First-principles data

Task: estimate the PBE result for fluorite calcium fluoride (under 4 GPa).
Answer: G_VRH 42.28 GPa, modulus of elasticity (Hill average) 110.6 GPa, single-crystal elastic constant C11 175.0 GPa, single-crystal elastic constant C12 56.35 GPa and single-crystal elastic constant C44 33.62 GPa
Experimentally, CaF2 (Fm-3m) at ambient pressure has a shear modulus of 42 GPa (polycrystal), a Young's modulus of 110 GPa, a C12 of 44.01 GPa (single crystal) and a C44 of 33.7 GPa (single crystal, 298 K, adiabatic). Experimentally, CaF2 (cubic, Fm-3m) at ambient pressure has a C11 of 164.4 GPa (single crystal, 298 K).